Calculated properties

With r²SCAN with HSE06 band edges, we obtain for the Ag/SiGe(110) interface an E_c − E_F at the interface of 0.765 eV and an E_F − E_v at the interface of 0.269 eV.

With r²SCAN+rVV10 with HSE06 band edges, we obtain for the TiAl(001)/rhombohedral InSe(0001) interface, lattice match 2 (remark: this method failed a lab check: a barrier's change between two metals on one substrate) an E_c − E_F at the interface of 0.580 eV and an E_F − E_v at the interface of 0.544 eV.